Formula, Case, Functional, Remark, Result
cluster of 4 W atoms on the clean Ta termination of θ-TaN(0001), "lowest total energy among the structures sampled, no cluster-surface reaction", RPBE, the same calculation in r2SCAN+rVV10 missed its lab check, binding energy per atom relative to isolated adatoms (positive = bound) 0.65 eV; ΔE for detaching one adatom to infinite separation on the surface 1.17 eV; E_form per atom (vs. bulk metal) 1.02 eV; Eb/n relative to isolated gas-phase atoms (positive = bound) 6.64 eV; fragmentation energy into adsorbed clusters of 2 and 2 atoms 0.93 eV
"2-atom W cluster on TiN(111), with a full layer of O in the places of the next N, and H on one O in three", "lowest total energy among the structures sampled, no cluster-surface reaction", r²SCAN+rVV10, this method missed its lab check; rests on an intact structure that is metastable against reacting with the surface; an idealized termination, binding energy per atom relative to isolated adatoms (positive = bound) 0.76 eV; ΔE for detaching one adatom to infinite separation on the surface 1.52 eV; E_form per atom (vs. bulk metal) 5.08 eV; Eb/n relative to isolated gas-phase atoms (positive = bound) 3.28 eV
"2-atom Mo cluster on hydroxylated α-Al₂O₃(0001), with 15.3 bridging OH per nm²", "lowest total energy among the structures sampled, no cluster-surface reaction", r²SCAN+rVV10, this method missed its lab check; rests on an intact structure that is metastable against reacting with the surface, binding energy per atom relative to isolated adatoms (positive = bound) 1.44 eV; ΔE for detaching one adatom to infinite separation on the surface 2.88 eV
"a 3-atom Cu cluster on Ru(0001), with a quarter layer of O in hcp hollows (2×2)", "lowest form found, unreacted with the surface", RPBE, the same calculation in r2SCAN+rVV10 missed its lab check, binding energy per atom relative to isolated adatoms (positive = bound) 0.16 eV; ΔE for detaching one adatom to infinite separation on the surface 0.36 eV; E_form per atom (vs. bulk metal) 0.57 eV; Eb/n relative to isolated gas-phase atoms (positive = bound) 2.47 eV
"In ad-cluster of 4 atoms on a freestanding MoS₂ sheet one layer thick, lacking one in 16 of its top S atoms", "lowest total energy among the structures sampled, no cluster-surface reaction", rev-vdW-DF2, the same calculation in r2SCAN+rVV10 missed its lab check; each separated part has a vacancy of its own; the flat form isn't level, binding energy per atom relative to isolated adatoms (positive = bound) -0.24 eV; ΔE for detaching one adatom to infinite separation on the surface -0.25 eV; fragmentation energy into adsorbed clusters of 2 and 2 atoms -0.17 eV
4-atom Sn cluster on α-SiO₂(101) (cristobalite) with a surface F density of 4.9 nm⁻², "lowest total energy among the structures sampled, no cluster-surface reaction", rev-vdW-DF2, the same calculation in r2SCAN+rVV10 missed its lab check; the flat form isn't level, binding energy per atom relative to isolated adatoms (positive = bound) 2.13 eV; ΔE for detaching one adatom to infinite separation on the surface 3.32 eV; fragmentation energy into adsorbed clusters of 2 and 2 atoms 3.76 eV
"3-atom Rh cluster on CH₃-terminated Si(111), with one CH₃ per top-layer Si atom", "lowest total energy among the structures sampled, no cluster-surface reaction", rev-vdW-DF2, the same calculation in r2SCAN+rVV10 missed its lab check; may include a change of the surface itself; an atom lies within the surface; includes the cost of raising sunken adatoms to the surface, binding energy per atom relative to isolated adatoms (positive = bound) -2.08 eV
a 6-atom Mo cluster on bare GaN(10-10), "lowest form found, unreacted with the surface", rev-vdW-DF2, "the same calculation in r2SCAN+rVV10 missed its lab check; a larger cell may hold a lower, longer shape; the flat form isn't level", binding energy per atom relative to isolated adatoms (positive = bound) 1.61 eV; ΔE for detaching one adatom to infinite separation on the surface 2.20 eV; E_form per atom (vs. bulk metal) 1.81 eV; Eb/n relative to isolated gas-phase atoms (positive = bound) 4.95 eV